Computed values

CaCd15Hg16O32 (C2/m)
functional: r²SCANh
mean atomic volume: 16.2 Å3/atom

GeLa2Ni4P3 (P4mm)
functional: r²SCAN
theoretical density: 7.07 g/cm^3
ΔE vs. competing phases: 35 meV/atom
E_coh: 5.02 eV per atom
total DOS at the Fermi energy: 0.46 per eV per atom

Co3Ni9P4 (P1)
functional: r²SCAN
theoretical density: 8.01 g/cm^3
ΔE vs. competing phases: 31 meV/atom
E_coh: 4.74 eV per atom
total DOS at the Fermi energy: 0.51 per eV per atom

ordered SnSe0.5S0.5 (Pmc21)
functional: G0W0 from r²SCAN (with r²SCAN's spin-orbit coupling added)
minimum vertical band gap from one-shot GW with spin-orbit coupling: 1.54 eV
smallest vertical gap minus band gap by single-shot GW including spin-orbit effects: 0.45 eV

(010)-oriented olivine-type Ca2GeS4 surface
functional: r²SCAN
E_surf: 0.65 J/m2

TlBi2O6 (P-31m)
functional: r²SCAN
E_f: -0.83 eV per atom

BePt4Zn3 (P4/mmm)
functional: r²SCAN
E_f: -0.67 eV per atom

Ag3PS4 (Pmn21)
functional: r²SCAN+rVV10
theoretical density: 4.80 g/cm^3
ΔE vs. competing phases: -16 meV/atom
E_coh: 3.42 eV per atom

Sc3Sb2Te (Immm)
functional: r²SCAN
shear modulus: 43 GPa
Young's modulus: 106 GPa

RhSiTa (Pnma)
functional: r²SCAN
meta-GGA (r2SCAN) adsorption energy for *H: -0.88 eV
E_ads(H) − E_ads(OH) (r²SCAN): 0.69 eV

Rh7Al (Fm-3m)
functional: r²SCAN
mean atomic volume: 13.7 Å3/atom

HfZr2 (Cmcm)
functional: r²SCAN
net spin moment: 0.00 Bohr magnetons per atom

(11-26)-oriented La4O12Ti3 surface (R-3)
functional: r²SCAN
E_surf: 1.14 J/m2

Sr2SnO4 (Cmce)
functional: HSE06
mean atomic volume: 14.8 Å3/atom

(140)-oriented FeSiV surface (P-62m)
functional: r²SCAN
E_surf: 2.36 J/m2

(023)-oriented BN2Zr4 surface (Cmcm)
functional: the study of adsorption in BEEF-vdW (on RPBE's structures)
BEEF-vdW ensemble standard deviation of the CO adsorption energy: 0.26 eV

N4ScZr4 (I4/m), neutral vacancy on the N sublattice (V_{N})
functional: r²SCAN
vacancy-induced change in total magnetic moment: 0.00 μB

CdAlBiTe (R3m), (10-14) surface
functional: r²SCAN+rVV10
E_surf: 0.58 J/m2

Cu2O(SO4) (C2/m), (10-1) surface
functional: r²SCAN+U
E_surf: 0.32 J/m2

Th31Yb (Pm-3m)
functional: PBEsol
net spin moment: 0.00 Bohr magnetons per atom

Ba2CdAs2 (Cmc21)
functional: r²SCAN+rVV10
theoretical density: 5.53 g/cm^3
ΔE vs. competing phases: -60 meV/atom
E_coh: 3.54 eV per atom

(010)-oriented orthorhombic bismuth orthotantalate surface
functional: HSE06, as a correction to r²SCAN+rVV10
ionization potential from the HSE06 hybrid functional: 5.95 eV
depth of the HSE06 conduction band minimum below the vacuum level: 1.40 eV

lanthanum orthoantimonate (Cmc21), spin polarization neglected
functional: r²SCAN
E_f: -2.57 eV per atom

CrB-type molybdenum monoboride
functional: r²SCAN
mean linear thermal expansion coefficient at 300 K within the full quasi-harmonic approximation (r2SCAN): 5.7 10⁻⁶/K
fraction of the positive contribution to thermal expansion canceled by modes with negative Grüneisen parameters at 300 K (r2SCAN): 0.00 %

Cu2MoO4 (Fddd), N dopant on an O site (N_{O})
functional: the study of a defect (r²SCAN, against HSE06's band edges)
ΔHf of the defect at EF = E_VBM + Eg/2 in its most favorable growth limit: 2.37 eV

Bi3Sc4 (I-43d)
functional: r²SCAN
theoretical density: 7.57 g/cm^3
ΔE vs. competing phases: 21 meV/atom
E_coh: 4.03 eV per atom
total DOS at the Fermi energy: 0.35 per eV per atom

cobalt metal (Fm-3m)
functional: r²SCAN
theoretical density: 9.03 g/cm^3
E_coh: 4.73 eV per atom
total DOS at the Fermi energy: 0.619 per eV per atom
measured: density = 8.8 g/cm³ (fcc, 298 K), cohesive energy = 440 kJ/mol (fcc, heat of atomization at 298 K)

Rb2WF6 (I4/mmm)
functional: r²SCAN+U
compression modulus: 18 GPa

(31-3)-oriented Ir7Ru5 surface (Cm)
functional: BEEF-vdW, on RPBE's structures
E_ads(H) from BEEF-vdW: -0.42 eV
E_ads(S) from BEEF-vdW: -2.43 eV
hydrogen adsorption energy minus sulfur adsorption energy with the BEEF-vdW functional: 2.01 eV

Mo3Ta5 (P4/mmm)
functional: r²SCAN
lowest antisite pair formation energy: 0.35 eV

BrCN3Pr2 (Cmmm)
functional: an optimally tuned hybrid (PBE-based)
remark: 4f levels left out
computed difference between the minimum direct gap and the fundamental gap with the optimally tuned hybrid functional: 0.75 eV
tuned short-range Fock exchange fraction α: 13.8 %
Wannier spread Ω of the orbital used for tuning: 2.58 Å²

Al7AsO48Ta16 (Fmmm)
functional: HSE06
computed band gap: 0.87 eV